Calculations on triethylaluminium adsorbed on bare Cu(111) (0.88 nm² cell) with r2SCAN+rVV10 (remark: crowded by its periodic images) yield a shortest distance from the molecule's Al to the surface's Cu of 2.53 angstrom, a shortest distance from the molecule's C to the surface's Cu of 2.18 angstrom and a relative lengthening of the molecule's most elongated Al-C bond upon adsorption of 11 %.